{"compound": "a-InGaZnO4 cooled at a rate of 3 × 10¹² K/s", "system": "Ga atom (bonded to 4 O at 1.80 to 1.90 Å), quenched structure 2, no defects", "method": "DFT-r2SCAN", "remark": "such values missed their lab check; a learned potential made the glass", "nuclear quadrupole coupling constant C_Q of ⁷¹Ga [MHz]": -15.1, "ηQ": 0.43}